DFT results

Task: estimate the r2SCAN result for a (11-20) slab of GeMn6Nb6Si3Zn2 (P-6).
Answer: γ_surf 2.32 J m⁻²

Task: estimate the r2SCAN+rVV10 result for a (001) slab of Ca5P3 (Pnma).
Answer: γ_surf 0.74 J m⁻²

Task: estimate the r2SCAN result for a (11-23) slab of Ca2Fe6O11 (R-3m) (remark: may be polar).
Answer: γ_surf 1.01 J m⁻²

Task: estimate the r2SCAN result for a (0001) slab of GeNiTi (P3m1) (spin-restricted).
Answer: γ_surf 1.91 J m⁻²

Q: What does PBEsol give for a (112) slab of CCrMnTi (P4/nmm)?
A: The γ_surf is 2.94 J m⁻².

Task: estimate the r2SCAN result for a (01-12) slab of GaMn3V2 (P-3m1).
Answer: γ_surf 1.91 J m⁻²

Q: What does r2SCAN give for a (010) slab of BLiO4Si (Pc)?
A: The γ_surf is 1.15 J m⁻².

Task: estimate the r2SCAN+rVV10 result for a (0001) slab of Au3BiRb2Sr2 (R-3m).
Answer: γ_surf 0.39 J m⁻²

Q: What does r2SCAN give for a (11-20) slab of B6O18SnSr7 (R-3)?
A: The γ_surf is 0.94 J m⁻².

Task: estimate the r2SCAN result for a (2-1-11) slab of Ag6KNbNdO12Sc3 (P312) (remark: perhaps lowered by a distortion).
Answer: γ_surf 0.86 J m⁻²

Q: What does r2SCAN give for a (114) slab of MoNb12Sn3 (Pmmm)?
A: The γ_surf is 2.22 J m⁻².

Task: estimate the r2SCAN result for a (20-1) slab of C3Ca2Mn2 (C2/m).
Answer: γ_surf 0.95 J m⁻²